Relaxed structures from a DFT study of these cases:
- a 2-atom Ti cluster on bare GaN(10-10)
- a single Ti adatom on bare GaN(10-10)
- a 3-atom Ti cluster on bare GaN(10-10)
- a 4-atom Ti cluster on bare GaN(10-10)
- a 5-atom Ti cluster on bare GaN(10-10)
- a 6-atom Ti cluster on bare GaN(10-10)

They can include metastable forms and reference structures, such as a clean host or a free molecule. Learned potentials proposed many of the starting structures, and made any amorphous part.

A slab (Ga48N48Ti3, net moment 2 μB), relaxed in r2SCAN+rVV10 with the first 48 atoms held:
99
Lattice="10.8451 0 0 -4.9375 9.0948 0 0 0 27.6" pbc="T T F"
N 8.517 0.959 2
N 0.464 2.475 2
N 3.256 3.991 2
N 6.048 5.507 2
N -2.005 7.022 2
N 0.787 8.538 2
Ga 1.319 0.9 2.248
Ga 4.111 2.416 2.248
Ga 6.903 3.932 2.248
Ga -1.15 5.448 2.248
Ga 1.642 6.964 2.248
Ga 4.434 8.479 2.248
Ga 6.825 0.746 2.797
Ga -1.228 2.262 2.797
Ga 1.564 3.778 2.797
Ga 4.356 5.293 2.797
Ga -3.697 6.809 2.797
Ga -0.904 8.325 2.797
N 3.105 0.939 2.882
N 5.898 2.455 2.882
N -2.156 3.97 2.882
N 0.637 5.486 2.882
N 3.429 7.002 2.882
N -4.624 8.518 2.882
N 7.118 0.207 4.729
N -0.935 1.723 4.729
N 1.857 3.238 4.729
N 4.649 4.754 4.729
N -3.404 6.27 4.729
N -0.612 7.786 4.729
Ga -0.011 0.02 4.779
Ga 2.781 1.536 4.779
Ga 5.573 3.052 4.779
Ga -2.48 4.567 4.779
Ga 0.312 6.083 4.779
Ga 3.105 7.599 4.779
N 1.699 0.199 5.649
Ga 8.215 1.514 5.622
N 4.491 1.715 5.649
Ga 0.162 3.03 5.622
N 7.284 3.231 5.649
Ga 2.955 4.546 5.622
N -0.77 4.747 5.649
Ga 5.747 6.062 5.622
N 2.023 6.263 5.649
Ga -2.306 7.578 5.622
N 4.815 7.778 5.649
Ga 0.486 9.093 5.622
Ga 6.982 3.832 7.43
Ga 1.421 0.795 7.51
N 8.521 0.985 7.498
Ga 4.171 2.296 7.461
N 0.457 2.481 7.492
N 3.241 3.996 7.503
Ga -1.1 5.321 7.472
N 6.02 5.516 7.484
Ga 1.701 6.793 7.504
N -2.014 7.046 7.493
Ga 4.491 8.363 7.479
N 0.801 8.522 7.488
N 5.917 2.456 8.27
N -4.642 8.559 8.347
Ga 6.834 0.738 8.415
N 3.161 0.972 8.431
Ga -1.247 2.327 8.434
N 8.621 4.042 8.398
N 0.598 5.453 8.361
Ga 7.097 6.851 8.366
N 3.415 7.02 8.382
Ga -0.868 8.332 8.438
Ga 1.551 3.751 8.49
Ga 4.327 5.307 8.461
Ga 5.729 3.204 9.962
Ga 0.007 0.002 10.157
N -0.854 1.746 10.247
Ga 8.177 4.755 10.194
Ga 0.139 5.855 10.187
Ga 3.078 7.494 10.21
N 7.075 0.15 10.258
Ga 3.07 1.636 10.278
N 1.943 3.234 10.326
N 4.744 4.821 10.29
N 7.314 6.434 10.288
N -0.668 7.65 10.284
Ga -2.406 7.823 10.913
N 1.726 0.397 11.072
N 7.315 3.192 11.135
N -0.964 4.595 11.095
N 1.763 6.375 11.083
N 4.744 7.91 11.161
N 4.712 2.06 11.275
Ti -1.579 2.913 11.514
Ga 5.714 6.191 11.547
Ti 6.583 1.3 11.605
Ga 2.513 4.691 11.583
Ga 0.844 2.204 11.666
Ga 0.735 8.012 11.753
Ti 4.744 3.828 12.169
Ga 8.923 0.207 12.257

A slab (Ga48N48Ti3, net moment 4 μB), relaxed in PBEsol with the first 48 atoms held:
99
Lattice="10.8451 0 0 -4.9375 9.0948 0 0 0 27.6" pbc="T T F"
N 8.517 0.959 2
N 0.464 2.475 2
N 3.256 3.991 2
N 6.048 5.507 2
N -2.005 7.022 2
N 0.787 8.538 2
Ga 1.319 0.9 2.248
Ga 4.111 2.416 2.248
Ga 6.903 3.932 2.248
Ga -1.15 5.448 2.248
Ga 1.642 6.964 2.248
Ga 4.434 8.479 2.248
Ga 6.825 0.746 2.797
Ga -1.228 2.262 2.797
Ga 1.564 3.778 2.797
Ga 4.356 5.293 2.797
Ga -3.697 6.809 2.797
Ga -0.904 8.325 2.797
N 3.105 0.939 2.882
N 5.898 2.455 2.882
N -2.156 3.97 2.882
N 0.637 5.486 2.882
N 3.429 7.002 2.882
N -4.624 8.518 2.882
N 7.118 0.207 4.729
N -0.935 1.723 4.729
N 1.857 3.238 4.729
N 4.649 4.754 4.729
N -3.404 6.27 4.729
N -0.612 7.786 4.729
Ga -0.011 0.02 4.779
Ga 2.781 1.536 4.779
Ga 5.573 3.052 4.779
Ga -2.48 4.567 4.779
Ga 0.312 6.083 4.779
Ga 3.105 7.599 4.779
N 1.699 0.199 5.649
Ga 8.215 1.514 5.622
N 4.491 1.715 5.649
Ga 0.162 3.03 5.622
N 7.284 3.231 5.649
Ga 2.955 4.546 5.622
N -0.77 4.747 5.649
Ga 5.747 6.062 5.622
N 2.023 6.263 5.649
Ga -2.306 7.578 5.622
N 4.815 7.778 5.649
Ga 0.486 9.093 5.622
Ga 6.993 3.824 7.445
Ga 1.391 0.788 7.534
N 8.539 0.966 7.461
Ga 4.142 2.283 7.482
N 0.462 2.5 7.504
N 3.222 3.997 7.501
Ga -1.05 5.315 7.513
N 6.038 5.512 7.469
Ga 1.687 6.791 7.508
N -1.998 7.032 7.498
Ga 4.516 8.357 7.481
N 0.786 8.521 7.485
Ga 6.858 0.751 8.335
N 5.924 2.436 8.255
Ga 7.094 6.876 8.336
N 8.676 3.983 8.38
Ga 4.342 5.298 8.407
N 3.411 7.016 8.369
Ga -0.908 8.36 8.395
N 6.181 8.56 8.419
N 3.105 0.985 8.479
Ga 9.622 2.249 8.464
Ga 1.538 3.786 8.498
N 0.61 5.516 8.526
Ga 5.661 2.989 10.012
Ga -2.538 4.681 10.11
Ga 3.038 7.637 10.13
N 7.122 0.27 10.225
N 4.703 4.655 10.181
N -3.451 6.363 10.185
N 9.896 1.656 10.256
N -0.553 7.792 10.335
Ga 5.893 9.075 10.339
Ga 2.772 1.571 10.411
N 1.794 3.257 10.376
Ga 0.325 6.008 10.453
Ga -2.369 7.73 10.914
Ga 5.385 0.202 10.955
N 1.689 0.205 11.184
N 4.579 1.876 11.244
Ga 5.812 6.003 11.249
N 4.681 7.731 11.227
N 7.16 3.528 11.253
Ga 3.008 4.425 11.339
N -1.015 4.859 11.309
N 2.087 6.338 11.292
Ga 8.332 1.336 11.502
Ga 0.136 2.859 11.479
Ti 5.389 3.713 12.359
Ti 8.736 3.731 12.447
Ti 3.619 6.666 12.431

A slab (Ga48N48Ti3, net moment 4 μB), relaxed in rev-vdW-DF2 with the first 48 atoms held:
99
Lattice="10.8451 0 0 -4.9375 9.0948 0 0 0 27.6" pbc="T T F"
N 8.517 0.959 2
N 0.464 2.475 2
N 3.256 3.991 2
N 6.048 5.507 2
N -2.005 7.022 2
N 0.787 8.538 2
Ga 1.319 0.9 2.248
Ga 4.111 2.416 2.248
Ga 6.903 3.932 2.248
Ga -1.15 5.448 2.248
Ga 1.642 6.964 2.248
Ga 4.434 8.479 2.248
Ga 6.825 0.746 2.797
Ga -1.228 2.262 2.797
Ga 1.564 3.778 2.797
Ga 4.356 5.293 2.797
Ga -3.697 6.809 2.797
Ga -0.904 8.325 2.797
N 3.105 0.939 2.882
N 5.898 2.455 2.882
N -2.156 3.97 2.882
N 0.637 5.486 2.882
N 3.429 7.002 2.882
N -4.624 8.518 2.882
N 7.118 0.207 4.729
N -0.935 1.723 4.729
N 1.857 3.238 4.729
N 4.649 4.754 4.729
N -3.404 6.27 4.729
N -0.612 7.786 4.729
Ga -0.011 0.02 4.779
Ga 2.781 1.536 4.779
Ga 5.573 3.052 4.779
Ga -2.48 4.567 4.779
Ga 0.312 6.083 4.779
Ga 3.105 7.599 4.779
N 1.699 0.199 5.649
Ga 8.215 1.514 5.622
N 4.491 1.715 5.649
Ga 0.162 3.03 5.622
N 7.284 3.231 5.649
Ga 2.955 4.546 5.622
N -0.77 4.747 5.649
Ga 5.747 6.062 5.622
N 2.023 6.263 5.649
Ga -2.306 7.578 5.622
N 4.815 7.778 5.649
Ga 0.486 9.093 5.622
N 8.539 0.969 7.477
Ga 4.144 2.279 7.5
N 0.46 2.501 7.521
Ga 6.995 3.819 7.463
N 3.221 3.996 7.512
Ga -1.048 5.311 7.533
N 6.04 5.512 7.48
Ga 1.688 6.788 7.525
N -1.999 7.03 7.512
Ga 4.519 8.356 7.498
N 0.785 8.523 7.499
Ga 1.393 0.785 7.554
N 5.922 2.44 8.297
Ga 6.86 0.749 8.37
N 8.676 3.981 8.418
Ga 4.344 5.293 8.433
Ga 7.096 6.868 8.374
N 3.412 7.015 8.397
Ga -0.907 8.354 8.429
N 3.107 0.984 8.514
Ga -1.219 2.244 8.507
Ga 1.543 3.781 8.534
N 6.181 8.559 8.455
N 0.611 5.515 8.562
Ga 5.658 2.998 10.065
Ga -2.534 4.665 10.166
N 4.696 4.668 10.222
N 7.39 6.353 10.233
Ga 3.045 7.627 10.169
N 7.128 0.265 10.265
N 9.897 1.663 10.316
N 1.806 3.257 10.424
N -0.556 7.79 10.376
Ga 5.895 9.073 10.389
Ga 2.78 1.562 10.463
Ga 0.326 6.007 10.504
Ga 5.4 0.182 11.041
Ga -2.366 7.709 11.005
N 1.691 0.201 11.257
N 4.59 1.87 11.32
N 7.166 3.516 11.332
Ga 5.811 5.986 11.331
N 4.679 7.733 11.294
Ga 3.022 4.413 11.425
N -1.02 4.874 11.386
N 2.08 6.351 11.362
Ga 8.336 1.31 11.595
Ga 0.166 2.84 11.571
Ti 5.419 3.657 12.46
Ti 8.759 3.741 12.538
Ti 3.6 6.692 12.515

A slab (Ga48N48Ti4, net moment 4 μB), relaxed in r2SCAN+rVV10 with the first 48 atoms held:
100
Lattice="10.8451 0 0 -4.9375 9.0948 0 0 0 27.6" pbc="T T F"
N 8.517 0.959 2
N 0.464 2.475 2
N 3.256 3.991 2
N 6.048 5.507 2
N -2.005 7.022 2
N 0.787 8.538 2
Ga 1.319 0.9 2.248
Ga 4.111 2.416 2.248
Ga 6.903 3.932 2.248
Ga -1.15 5.448 2.248
Ga 1.642 6.964 2.248
Ga 4.434 8.479 2.248
Ga 6.825 0.746 2.797
Ga -1.228 2.262 2.797
Ga 1.564 3.778 2.797
Ga 4.356 5.293 2.797
Ga -3.697 6.809 2.797
Ga -0.904 8.325 2.797
N 3.105 0.939 2.882
N 5.898 2.455 2.882
N -2.156 3.97 2.882
N 0.637 5.486 2.882
N 3.429 7.002 2.882
N -4.624 8.518 2.882
N 7.118 0.207 4.729
N -0.935 1.723 4.729
N 1.857 3.238 4.729
N 4.649 4.754 4.729
N -3.404 6.27 4.729
N -0.612 7.786 4.729
Ga -0.011 0.02 4.779
Ga 2.781 1.536 4.779
Ga 5.573 3.052 4.779
Ga -2.48 4.567 4.779
Ga 0.312 6.083 4.779
Ga 3.105 7.599 4.779
N 1.699 0.199 5.649
Ga 8.215 1.514 5.622
N 4.491 1.715 5.649
Ga 0.162 3.03 5.622
N 7.284 3.231 5.649
Ga 2.955 4.546 5.622
N -0.77 4.747 5.649
Ga 5.747 6.062 5.622
N 2.023 6.263 5.649
Ga -2.306 7.578 5.622
N 4.815 7.778 5.649
Ga 0.486 9.093 5.622
Ga 1.373 0.761 7.48
N 8.514 0.966 7.507
Ga 4.198 2.294 7.48
N 0.455 2.474 7.466
Ga 6.994 3.801 7.516
N 3.261 3.998 7.466
Ga -1.102 5.312 7.474
N 6.043 5.512 7.508
Ga 1.73 6.85 7.475
N -2.006 7.029 7.476
Ga 4.495 8.332 7.515
N 0.782 8.543 7.476
N 3.093 0.962 8.324
N 0.625 5.507 8.308
Ga 6.797 0.74 8.412
Ga -1.217 2.301 8.405
N 5.892 2.475 8.4
Ga 1.552 3.8 8.366
N -2.147 4.01 8.446
Ga 4.317 5.306 8.405
Ga -3.676 6.83 8.411
N 3.391 7.017 8.446
Ga -0.925 8.363 8.397
N 6.206 8.533 8.4
Ga 0.281 6.14 10.047
Ga 2.769 1.558 10.117
N 1.86 3.232 10.141
N -0.623 7.808 10.217
N 7.105 0.143 10.288
N -0.911 1.726 10.293
Ga 5.65 3.075 10.252
N 4.631 4.736 10.293
N -3.341 6.246 10.287
Ga 5.835 9.062 10.252
Ga -2.417 4.53 10.365
Ga 3.103 7.527 10.366
Ga 8.139 1.607 10.894
Ga 5.713 6.174 10.894
N 1.682 0.246 11.014
N 4.461 1.755 11.016
N 7.307 3.215 11.161
N -0.658 4.823 11.207
N 1.899 6.212 11.205
N 4.817 7.747 11.162
Ga 0.309 2.889 11.339
Ga 2.993 4.345 11.338
Ga -2.23 7.523 11.37
Ga 0.49 9.001 11.367
Ti 0.723 5.333 12.409
Ti 1.847 0.444 12.825
Ti 4.198 1.721 12.827
Ti 1.936 3.091 13.591

A slab (Ga48N48Ti4, net moment 2 μB), relaxed in r2SCAN+rVV10 with the first 48 atoms held:
100
Lattice="10.8451 0 0 -4.9375 9.0948 0 0 0 27.6" pbc="T T F"
N 8.517 0.959 2
N 0.464 2.475 2
N 3.256 3.991 2
N 6.048 5.507 2
N -2.005 7.022 2
N 0.787 8.538 2
Ga 1.319 0.9 2.248
Ga 4.111 2.416 2.248
Ga 6.903 3.932 2.248
Ga -1.15 5.448 2.248
Ga 1.642 6.964 2.248
Ga 4.434 8.479 2.248
Ga 6.825 0.746 2.797
Ga -1.228 2.262 2.797
Ga 1.564 3.778 2.797
Ga 4.356 5.293 2.797
Ga -3.697 6.809 2.797
Ga -0.904 8.325 2.797
N 3.105 0.939 2.882
N 5.898 2.455 2.882
N -2.156 3.97 2.882
N 0.637 5.486 2.882
N 3.429 7.002 2.882
N -4.624 8.518 2.882
N 7.118 0.207 4.729
N -0.935 1.723 4.729
N 1.857 3.238 4.729
N 4.649 4.754 4.729
N -3.404 6.27 4.729
N -0.612 7.786 4.729
Ga -0.011 0.02 4.779
Ga 2.781 1.536 4.779
Ga 5.573 3.052 4.779
Ga -2.48 4.567 4.779
Ga 0.312 6.083 4.779
Ga 3.105 7.599 4.779
N 1.699 0.199 5.649
Ga 8.215 1.514 5.622
N 4.491 1.715 5.649
Ga 0.162 3.03 5.622
N 7.284 3.231 5.649
Ga 2.955 4.546 5.622
N -0.77 4.747 5.649
Ga 5.747 6.062 5.622
N 2.023 6.263 5.649
Ga -2.306 7.578 5.622
N 4.815 7.778 5.649
Ga 0.486 9.093 5.622
Ga 1.366 0.764 7.478
N 8.511 0.965 7.502
Ga 4.199 2.302 7.477
N 0.459 2.481 7.472
Ga 6.998 3.806 7.512
N 3.253 3.997 7.472
Ga -1.095 5.308 7.479
N 6.047 5.515 7.502
Ga 1.728 6.841 7.479
N -2.006 7.025 7.472
Ga 4.489 8.331 7.514
N 0.785 8.54 7.472
N 3.092 0.963 8.317
N 0.629 5.5 8.326
Ga 6.797 0.741 8.405
Ga -1.22 2.304 8.399
N 5.9 2.475 8.388
Ga 1.557 3.792 8.409
Ga 4.316 5.311 8.397
Ga -3.678 6.83 8.406
Ga -0.926 8.364 8.369
N 6.203 8.529 8.392
N -2.147 4.016 8.453
N 3.385 7.02 8.452
Ga 2.777 1.544 10.109
Ga 0.289 6.127 10.069
Ga 5.666 3.099 10.23
N 1.869 3.216 10.197
N -0.622 7.802 10.181
Ga 5.811 9.063 10.239
N 7.093 0.142 10.297
N -0.926 1.719 10.26
N 4.647 4.745 10.257
N -3.339 6.255 10.297
Ga -2.403 4.535 10.38
Ga 3.089 7.515 10.379
Ga 8.141 1.61 10.884
Ga 5.704 6.178 10.884
N 1.679 0.202 10.979
N 4.505 1.738 10.969
N 7.314 3.219 11.161
N -0.65 4.824 11.239
N 1.894 6.199 11.24
N 4.806 7.747 11.159
Ga -2.246 7.548 11.303
Ga 0.473 9.025 11.3
Ga 0.306 2.825 11.408
Ga 3.05 4.309 11.409
Ti 0.719 5.328 12.433
Ti 1.842 0.575 12.766
Ti 4.154 1.833 12.761
Ti -0.799 8.11 13.512

A slab (Ga48N48Ti4, net moment 2 μB), relaxed in r2SCAN+rVV10 with the first 48 atoms held:
100
Lattice="10.8451 0 0 -4.9375 9.0948 0 0 0 27.6" pbc="T T F"
N 8.517 0.959 2
N 0.464 2.475 2
N 3.256 3.991 2
N 6.048 5.507 2
N -2.005 7.022 2
N 0.787 8.538 2
Ga 1.319 0.9 2.248
Ga 4.111 2.416 2.248
Ga 6.903 3.932 2.248
Ga -1.15 5.448 2.248
Ga 1.642 6.964 2.248
Ga 4.434 8.479 2.248
Ga 6.825 0.746 2.797
Ga -1.228 2.262 2.797
Ga 1.564 3.778 2.797
Ga 4.356 5.293 2.797
Ga -3.697 6.809 2.797
Ga -0.904 8.325 2.797
N 3.105 0.939 2.882
N 5.898 2.455 2.882
N -2.156 3.97 2.882
N 0.637 5.486 2.882
N 3.429 7.002 2.882
N -4.624 8.518 2.882
N 7.118 0.207 4.729
N -0.935 1.723 4.729
N 1.857 3.238 4.729
N 4.649 4.754 4.729
N -3.404 6.27 4.729
N -0.612 7.786 4.729
Ga -0.011 0.02 4.779
Ga 2.781 1.536 4.779
Ga 5.573 3.052 4.779
Ga -2.48 4.567 4.779
Ga 0.312 6.083 4.779
Ga 3.105 7.599 4.779
N 1.699 0.199 5.649
Ga 8.215 1.514 5.622
N 4.491 1.715 5.649
Ga 0.162 3.03 5.622
N 7.284 3.231 5.649
Ga 2.955 4.546 5.622
N -0.77 4.747 5.649
Ga 5.747 6.062 5.622
N 2.023 6.263 5.649
Ga -2.306 7.578 5.622
N 4.815 7.778 5.649
Ga 0.486 9.093 5.622
N 6.038 5.515 7.447
Ga 1.416 0.774 7.507
N 8.515 0.952 7.471
Ga 4.166 2.261 7.54
N 0.499 2.495 7.499
Ga 6.949 3.807 7.475
N 3.243 3.979 7.475
Ga -1.034 5.331 7.496
Ga 1.693 6.815 7.508
N -1.993 7.027 7.469
Ga 4.508 8.342 7.467
N 0.76 8.534 7.503
Ga 6.792 0.794 8.328
Ga -1.22 2.276 8.312
N -2.147 3.965 8.296
N 5.892 2.49 8.411
Ga 4.347 5.293 8.371
Ga 7.131 6.836 8.35
N 3.424 7.027 8.362
Ga -0.956 8.33 8.444
N 6.191 8.548 8.378
N 3.063 0.957 8.492
Ga 1.602 3.809 8.468
N 0.636 5.513 8.493
Ga -2.427 4.567 10.075
N 4.633 4.707 10.148
N 7.455 6.229 10.113
Ga 3.098 7.624 10.142
Ga 0.002 0.016 10.203
N 7.13 0.25 10.223
N -0.93 1.734 10.221
Ga 5.555 3.031 10.324
N -0.627 7.744 10.325
N 1.896 3.252 10.394
Ga 0.379 6.076 10.437
Ga 2.729 1.45 10.465
Ga 5.34 0.117 10.906
Ga 8.153 1.687 10.935
Ga 0.092 3.191 10.922
Ga 5.794 5.88 11.139
N 4.488 1.698 11.162
N 7.327 3.341 11.191
N -0.852 4.757 11.207
N 2.119 6.383 11.241
N 4.756 7.875 11.234
N 1.567 0.098 11.291
Ga -2.321 7.441 11.347
Ga 3.107 4.546 11.432
Ti 7.794 4.962 12.649
Ti 3.599 6.878 12.609
Ti 6.309 7.941 12.664
Ti 5.283 5.255 13.615

A slab (Ga48N48Ti4, net moment 2 μB), relaxed in r2SCAN+rVV10 with the first 48 atoms held:
100
Lattice="10.8451 0 0 -4.9375 9.0948 0 0 0 27.6" pbc="T T F"
N 8.517 0.959 2
N 0.464 2.475 2
N 3.256 3.991 2
N 6.048 5.507 2
N -2.005 7.022 2
N 0.787 8.538 2
Ga 1.319 0.9 2.248
Ga 4.111 2.416 2.248
Ga 6.903 3.932 2.248
Ga -1.15 5.448 2.248
Ga 1.642 6.964 2.248
Ga 4.434 8.479 2.248
Ga 6.825 0.746 2.797
Ga -1.228 2.262 2.797
Ga 1.564 3.778 2.797
Ga 4.356 5.293 2.797
Ga -3.697 6.809 2.797
Ga -0.904 8.325 2.797
N 3.105 0.939 2.882
N 5.898 2.455 2.882
N -2.156 3.97 2.882
N 0.637 5.486 2.882
N 3.429 7.002 2.882
N -4.624 8.518 2.882
N 7.118 0.207 4.729
N -0.935 1.723 4.729
N 1.857 3.238 4.729
N 4.649 4.754 4.729
N -3.404 6.27 4.729
N -0.612 7.786 4.729
Ga -0.011 0.02 4.779
Ga 2.781 1.536 4.779
Ga 5.573 3.052 4.779
Ga -2.48 4.567 4.779
Ga 0.312 6.083 4.779
Ga 3.105 7.599 4.779
N 1.699 0.199 5.649
Ga 8.215 1.514 5.622
N 4.491 1.715 5.649
Ga 0.162 3.03 5.622
N 7.284 3.231 5.649
Ga 2.955 4.546 5.622
N -0.77 4.747 5.649
Ga 5.747 6.062 5.622
N 2.023 6.263 5.649
Ga -2.306 7.578 5.622
N 4.815 7.778 5.649
Ga 0.486 9.093 5.622
Ga 1.377 0.757 7.494
N 8.509 0.965 7.513
Ga 4.205 2.289 7.494
N 0.448 2.463 7.463
Ga 6.981 3.787 7.532
N 3.273 3.995 7.463
Ga -1.118 5.309 7.46
N 6.047 5.51 7.51
Ga 1.743 6.859 7.462
N -2.017 7.027 7.466
Ga 4.508 8.34 7.528
N 0.79 8.548 7.469
Ga 1.557 3.789 8.304
N 0.633 5.491 8.253
Ga 6.791 0.743 8.441
N 3.087 0.976 8.371
Ga -1.225 2.289 8.415
N 5.878 2.47 8.437
N -2.15 4.008 8.442
Ga 4.331 5.303 8.412
Ga -3.686 6.837 8.414
N 3.4 7.018 8.434
Ga -0.925 8.369 8.356
N -4.628 8.546 8.434
Ga 0.28 6.137 9.966
N 1.851 3.233 10.117
N -0.625 7.796 10.147
Ga 2.84 1.469 10.218
N 7.083 0.157 10.316
N -0.89 1.723 10.317
Ga 5.626 2.998 10.342
N 4.638 4.706 10.306
N -3.355 6.265 10.303
Ga 3.107 7.576 10.341
Ga 5.893 9.06 10.33
Ga -2.449 4.547 10.351
Ga 8.146 1.598 10.917
Ga 5.696 6.162 10.91
N -0.637 4.821 11.146
N 1.927 6.17 11.096
N 4.809 7.738 11.146
N 1.718 0.197 11.196
N 4.495 1.683 11.217
N 7.328 3.215 11.151
Ti 2.841 4.487 11.24
Ti 0.26 3.123 11.253
Ga -2.217 7.582 11.277
Ga 0.455 8.914 11.492
Ti 0.514 5.845 12.486
Ga 1.484 1.212 12.865
Ga 3.79 2.441 12.873
Ti 1.692 3.587 13.633

A slab (Ga48N48Ti4, net moment 4 μB), relaxed in r2SCAN+rVV10 with the first 48 atoms held:
100
Lattice="10.8451 0 0 -4.9375 9.0948 0 0 0 27.6" pbc="T T F"
N 8.517 0.959 2
N 0.464 2.475 2
N 3.256 3.991 2
N 6.048 5.507 2
N -2.005 7.022 2
N 0.787 8.538 2
Ga 1.319 0.9 2.248
Ga 4.111 2.416 2.248
Ga 6.903 3.932 2.248
Ga -1.15 5.448 2.248
Ga 1.642 6.964 2.248
Ga 4.434 8.479 2.248
Ga 6.825 0.746 2.797
Ga -1.228 2.262 2.797
Ga 1.564 3.778 2.797
Ga 4.356 5.293 2.797
Ga -3.697 6.809 2.797
Ga -0.904 8.325 2.797
N 3.105 0.939 2.882
N 5.898 2.455 2.882
N -2.156 3.97 2.882
N 0.637 5.486 2.882
N 3.429 7.002 2.882
N -4.624 8.518 2.882
N 7.118 0.207 4.729
N -0.935 1.723 4.729
N 1.857 3.238 4.729
N 4.649 4.754 4.729
N -3.404 6.27 4.729
N -0.612 7.786 4.729
Ga -0.011 0.02 4.779
Ga 2.781 1.536 4.779
Ga 5.573 3.052 4.779
Ga -2.48 4.567 4.779
Ga 0.312 6.083 4.779
Ga 3.105 7.599 4.779
N 1.699 0.199 5.649
Ga 8.215 1.514 5.622
N 4.491 1.715 5.649
Ga 0.162 3.03 5.622
N 7.284 3.231 5.649
Ga 2.955 4.546 5.622
N -0.77 4.747 5.649
Ga 5.747 6.062 5.622
N 2.023 6.263 5.649
Ga -2.306 7.578 5.622
N 4.815 7.778 5.649
Ga 0.486 9.093 5.622
Ga 1.402 0.768 7.476
N 8.491 0.948 7.509
Ga 4.186 2.277 7.458
N 0.451 2.471 7.487
Ga 6.967 3.791 7.475
N 3.256 3.991 7.467
Ga -1.108 5.3 7.493
N 6.056 5.517 7.488
Ga 1.687 6.882 7.463
N -1.98 7.039 7.51
Ga 4.535 8.363 7.495
N 0.764 8.582 7.52
Ga 1.546 3.839 8.343
Ga 4.313 5.343 8.344
N 0.615 5.524 8.315
N 3.408 7.042 8.319
N 3.093 0.994 8.379
Ga 9.594 2.222 8.433
N 5.856 2.497 8.377
N 8.663 3.938 8.385
Ga -3.649 6.806 8.433
N -4.584 8.522 8.389
Ga 6.802 0.769 8.511
Ga -0.908 8.356 8.517
Ga 2.711 1.764 10.113
Ga 5.421 3.244 10.11
Ga 0.33 5.986 10.146
Ga 0.252 0.014 10.244
N 1.804 3.419 10.238
Ga 8.229 4.34 10.24
N 4.523 4.901 10.242
Ga 3.174 7.529 10.152
N -0.827 1.653 10.3
N 7.44 6.138 10.298
N 7.148 0.142 10.354
N -0.576 7.726 10.358
Ga 0.045 3.191 10.914
Ga 5.676 6.25 10.915
N 1.88 0.352 11.148
N 4.468 1.766 11.078
N 7.062 3.149 11.129
N -0.906 4.793 11.074
N 1.969 6.354 11.112
N 4.85 7.918 11.073
Ti 6.433 1.499 11.649
Ga 2.905 4.626 11.578
Ga 8.895 0.685 11.732
Ga -1.974 6.559 11.716
Ti -1.341 9.067 11.687
Ga 1.099 7.933 11.83
Ti 4.108 2.364 13.076
Ti 5.223 0.394 13.994

A slab (Ga48N48Ti4, net moment 4 μB), relaxed in r2SCAN+rVV10 with the first 48 atoms held:
100
Lattice="10.8451 0 0 -4.9375 9.0948 0 0 0 27.6" pbc="T T F"
N 8.517 0.959 2
N 0.464 2.475 2
N 3.256 3.991 2
N 6.048 5.507 2
N -2.005 7.022 2
N 0.787 8.538 2
Ga 1.319 0.9 2.248
Ga 4.111 2.416 2.248
Ga 6.903 3.932 2.248
Ga -1.15 5.448 2.248
Ga 1.642 6.964 2.248
Ga 4.434 8.479 2.248
Ga 6.825 0.746 2.797
Ga -1.228 2.262 2.797
Ga 1.564 3.778 2.797
Ga 4.356 5.293 2.797
Ga -3.697 6.809 2.797
Ga -0.904 8.325 2.797
N 3.105 0.939 2.882
N 5.898 2.455 2.882
N -2.156 3.97 2.882
N 0.637 5.486 2.882
N 3.429 7.002 2.882
N -4.624 8.518 2.882
N 7.118 0.207 4.729
N -0.935 1.723 4.729
N 1.857 3.238 4.729
N 4.649 4.754 4.729
N -3.404 6.27 4.729
N -0.612 7.786 4.729
Ga -0.011 0.02 4.779
Ga 2.781 1.536 4.779
Ga 5.573 3.052 4.779
Ga -2.48 4.567 4.779
Ga 0.312 6.083 4.779
Ga 3.105 7.599 4.779
N 1.699 0.199 5.649
Ga 8.215 1.514 5.622
N 4.491 1.715 5.649
Ga 0.162 3.03 5.622
N 7.284 3.231 5.649
Ga 2.955 4.546 5.622
N -0.77 4.747 5.649
Ga 5.747 6.062 5.622
N 2.023 6.263 5.649
Ga -2.306 7.578 5.622
N 4.815 7.778 5.649
Ga 0.486 9.093 5.622
Ga 1.396 0.768 7.502
N 8.519 0.963 7.469
Ga 4.187 2.276 7.51
N 0.46 2.475 7.469
Ga 6.98 3.787 7.501
N 3.246 3.988 7.487
Ga -1.071 5.305 7.501
N 6.046 5.5 7.478
Ga 1.719 6.823 7.51
N -1.998 7.021 7.478
Ga 4.503 8.343 7.502
N 0.795 8.544 7.487
Ga 4.333 5.325 8.347
Ga -3.713 6.839 8.334
Ga -0.918 8.362 8.348
Ga 6.838 0.781 8.38
N 3.09 0.966 8.411
Ga -1.238 2.281 8.386
N 5.891 2.485 8.411
Ga 1.528 3.786 8.38
N -2.169 3.994 8.403
N 0.614 5.507 8.411
N 3.414 7.029 8.411
N -4.634 8.534 8.375
N 7.139 0.198 10.242
N -0.921 1.699 10.185
N 1.854 3.216 10.242
N -3.39 6.244 10.224
Ga -0.001 0.002 10.267
Ga 2.795 1.517 10.342
Ga 5.576 3.012 10.301
Ga -2.458 4.526 10.268
N 4.661 4.734 10.255
Ga 0.343 6.06 10.302
Ga 3.113 7.578 10.342
N -0.602 7.766 10.255
Ga 5.365 0.146 10.875
Ga 2.864 4.676 10.874
Ga 5.675 6.214 10.884
Ga -2.393 7.721 10.885
N 1.678 0.205 11.142
N 4.821 7.8 11.143
Ga 8.264 1.468 11.217
N 4.496 1.72 11.152
Ga 0.177 2.964 11.217
N 7.257 3.269 11.175
N -0.789 4.789 11.176
N 2.016 6.26 11.152
Ti 7.697 3.141 13.077
Ti -0.914 4.35 13.078
Ti -0.907 1.67 13.302
Ti -1.576 2.905 15.299
